First-principles data

HISS predicts that the (100) surface of HfVGa (P4/nmm) (7.4 Å film) has a work function Φ of 3.76 eV. r2SCAN+rVV10 predicts that a 2D sheet of monoclinic ordered TiS0.5Te1.5 (Pm, #6) (1-layer slab) (remark: doubtful) has a work function Φ of 5.04 eV. HISS predicts that a (10-10)-oriented film of MgZrAl (approximately 14 Å thick, indexed in the ordered unit cell, with Ga on the outermost Al sites) has a work function Φ of 3.96 eV. optB88-vdW gives a sheet of AgSb2Te4 (R-3m) (2 layers) a work function Φ of 5.05 eV. DFT-PBEsol predicts that tetragonal Cu3In (100) (I4/mmm, #139) (thickness t = 9.5 Å) has a work function Φ of 4.45 eV. MS0 gives the (100) surface of Hf2PdSi2 (Immm) (7.6 Å film) a work function Φ of 3.97 eV. HISS predicts that monoclinic Ca3Ga4Si2 (110) (C2/m, #12) (thickness t = 7.8 Å) has a work function Φ of 4.17 eV. hybrid DFT (HSE06) predicts that the (010) surface of GaAlAsSb (Cm) (5.3 Å film) has a work function Φ of 4.41 eV.